Calculated properties

formula; symmetry; system; experiment; method; remark; result
ZrTiV2N4; R3m; -; -; MGGAC; doubtful: the cells may be in different spin or electronic states, so their differences needn't come from the stated change; density of electronic states g(E) within roughly 0.4 eV on either side of the Fermi level 0.575 states/eV per atom
Al1 Au1 S2(010) surface; P2/c, #13; film thickness 14.1 Å; -; HSE03; -; electron affinity 3.58 eV
Bi1 Ti3; C2, #5; -; -; r2SCAN+D3(BJ)-ATM; -; density of electronic states g(E) within roughly 0.4 eV on either side of the Fermi level 0.977 states/eV per atom
PbGe3Te12; I4/mmm; -; -; DFT (PBEsol); -; density of electronic states g(E) within roughly 0.4 eV on either side of the Fermi level 0.418 states/eV per atom
O2 Pa1(311) surface; Fm-3m, #225; film thickness 8.1 Å; -; DFT (PBEsol); -; vacuum work function 2.91 eV
Al4 Cr1; -; film, in (101) orientation,, ~12 Å thick ({215} of the parent tetragonal lattice), outermost Al replaced by Au; -; DFT (PBEsol); doubtful; net spin moment 0.34 Bohr magnetons per atom
Pb6S5Te; C2/m; -; -; DFT (PBEsol); -; V/N 27.0 Å^3/atom
C-type Y2O3; -; point defect Pd_Y (site 1 of 2), 1 of 16 replaced; undoped Y2O3 (cubic, Ia-3): band gap = 5.6 eV; DSH; doubtful; calculated largest gap near E_F 4.259 eV
C2 O1 Ti4(001) surface; C2/m, #12; film thickness 9.2 Å; -; HSE06 hybrid DFT; doubtful: it includes the strain energy of another functional's geometry; surface energy γ 2.40 J/m²
Co4In4Sn2BiSb; Pm; -; -; PET-OMat-S (machine-learned potential); -; K_0 81 GPa
LiAlSe2; I-42d; -; -; HSE06 hybrid DFT; -; V/N 23.1 Å^3/atom
La2 O6 W1; P21/c, #14; point defect H_i⁰, simulation box of 36 atoms; -; HSE06 hybrid DFT; -; maximum atomic displacement in the host lattice 0.311 angstrom
CdZn2S2Se; Cm; neutral Se interstitial, 36-atom cell; -; HISS; -; "calculated largest gap near E_F 2.415 eV; calculated electronic gap between occupied and empty levels 2.415 eV"
Al1 Hf1 N1 Ti2; Cmcm, #63; -; -; SG4; doubtful: it includes the strain energy of another functional's geometry; formation energy -1.05 eV atom⁻¹
Ir1 Ru2 Si3; P4/mmm, #123; -; -; r2SCAN+SOC; -; density of electronic states g(E) within roughly 0.2 eV on either side of the Fermi level 0.484 states/eV per atom
YRu2GeP; I4mm; neutral Y vacancy, 25-atom cell; -; DFT (PBEsol); -; density of electronic states g(E) within roughly 0.4 eV on either side of the Fermi level 0.452 states/eV per atom